compound; space group; method; result
ordered Sn0.5Ge0.5; R-3m, rhombohedral; MS2; calculated Eg 0.0 eV
In3NPAs; Imm2, orthorhombic; PET-MAD-S 1.6 (machine-learned potential); "polycrystalline shear modulus in the Voigt-Reuss-Hill approximation 33.57 GPa; Hill Young's modulus EH 88.18 GPa; νH 0.313; HV (empirical estimate) 5.069 GPa; speed of sound (longitudinal, polycrystalline) 4.664 km/s; transverse sound velocity vt of the polycrystalline aggregate 2.432 km/s"